Calculated properties

* ZrNi4In(111) surface (No. 216), differently terminated: r2SCAN surface energy per unit area 1.99 J/m²
* Ni9Al6Si10 (No. 44): PBEsol magnetic moment 0.00 Bohr magnetons per atom
* Zn16PbSn8Si7P32 (P-4): r2SCANh ΔHf -0.32 eV atom⁻¹
* Li2C2 (dilithium acetylide) (No. 71), (101)-oriented surface: r2SCAN surface energy per unit area 0.35 J/m²
* Mg4Ag11Be (No. 99): r2SCAN magnetic moment 0.00 Bohr magnetons per atom
* Sc2TiN3 (No. 139): r2SCAN ΔHf -2.08 eV atom⁻¹
* Lu3AuO6 (No. 2): r2SCAN volume per atom 13.0 Å3/atom
* Ba2La2Sb3 (No. 82): r2SCAN ΔHf -1.31 eV atom⁻¹
* Bi2Ge3O9 (No. 176): DD-RSH-CAM with spin-orbit coupling calculated smallest vertical gap relative to the band gap Eg, both from DD-RSH-CAM 0.00 eV
* GaO (gallium(II) oxide) (No. 148): r2SCAN shear modulus of elasticity 40 GPa, Young's modulus 107 GPa
* Mg4TiTaN6 (C2), (131) surface: r2SCAN surface energy per unit area 0.95 J/m²
* ordered Mg0.5Zn0.5O (No. 33): the study of doping limits (r2SCAN, against HSE06's band edges) p-type Fermi-level pinning energy above the valence-band maximum 0.20 eV, n-type doping limit (E_CBM − EF) -1.10 eV
* Mo4N3(121) surface (No. 44): r2SCAN+rVV10 surface energy per unit area 2.89 J/m²
* SrLaMgPN4 (No. 82): an estimate of Ce³⁺'s light (r2SCAN+U ΔSCF and a learned potential's force constants, scaled to measurement) predicted energy of the 5d–4f luminescence of Ce³⁺ 2.23 eV
* La4NiBi2(101) surface (No. 122), without spin polarization: PBEsol surface energy per unit area 0.84 J/m²
* Nb2Re (I4/mmm), (001) surface: r2SCAN surface energy per unit area 3.12 J/m²
* CuFe6Cr2Te6 (No. 2): r2SCAN magnetic moment 1.61 Bohr magnetons per atom
* Ti5Os2O2 (No. 123): r2SCAN maximum local moment m_max 0.64 μB, spontaneous magnetization 0.00 T, unsigned degree of spin polarisation at EF 0.00 %, energy of the lowest non-ferromagnetic order relative to the ferromagnetic state -29 meV per magnetic atom
* Na2MgSnSe4 (No. 121): r2SCAN+rVV10 magnetic moment 0.00 Bohr magnetons per atom
* KNa7Ba4Mg4(PO4)8 (P1): HSE06 calculated E_gap 6.93 eV
* BaLa2CdSe5 (I4/mcm), (103) surface: r2SCAN+rVV10 surface energy per unit area 0.69 J/m²
* Cs2CuV2O8 (No. 4): r2SCAN+U calculated density 3.76 g/cm3, energy above the lowest-energy combination of other phases 132 meV per atom
* Cs2CuNbTe4 (No. 70): HSE06 calculated direct band gap 1.76 eV, calculated Eg^SOC 1.34 eV
* AgPO3 (P21/c): r2SCAN bulk modulus 39 GPa
* Fe2PtGa (F-43m): r2SCAN bulk modulus 184 GPa
* phenakite-type Be2GeO4(3-1-21) surface: r2SCAN surface energy per unit area 1.54 J/m²
* Ba2BiSbO6 (No. 148): r2SCAN calculated E_gap 2.34 eV
* RbInAs (P21/c): r2SCAN+rVV10 degree of elongation of the equilibrium particle shape 1.43, flatness of the Wulff construction 1.54, Wulff area fraction of the main facet family 43 %, surface energy weighted by Wulff facet area fractions 0.30 J/m², 5 nm particle formation energy -0.398 eV atom⁻¹, degree of sphericity of the equilibrium crystal habit 0.83
* pyrochlore calcium pyrotantalate: PBE0 calculated direct band gap 4.61 eV, calculated density 6.49 g/cm3, energy above the lowest-energy combination of other phases 15 meV per atom
* La2O2(O2) (No. 14): r2SCAN volume per atom 15.4 Å3/atom
* AlMoO3 (No. 11): r2SCAN+U maximum local moment m_max 1.72 μB, spontaneous magnetization 0.00 T, energy of the lowest non-ferromagnetic order relative to the ferromagnetic state -78 meV per magnetic atom
* KMgMnAs2 (No. 119): r2SCAN bulk modulus 25 GPa